{"formula": "Sb2SSe2", "sg": "C2/m, no. 12", "xc": "HSE06+D3(BJ)", "median energy of the optical transitions [eV]": 2.687}